Q: What does r2SCAN+rVV10 give for the reaction Ga-O-H* + LaCp3 → Ga-O-La(C5H5)2* + CpH (next cycle's ligand exchange; following O-H* + GaMe3 → O-GaMe2* + CH4 and then O-GaMe2* + H2O → O-GaMe(OH)* + CH4 and then O-GaMe(OH)* + H2O → O-Ga(OH)2* + CH4; the grafted Ga is bonded to one O and one OH of the surface) on α-cristobalite SiO2(101) with 4.9 single silanols per nm² (1.63 nm² cell) (remark: the reference surface relaxed to a lower form; the starting fragment isn't quite the equation's)?
A: The length of the new La-O bond in the product is 2.52 Å.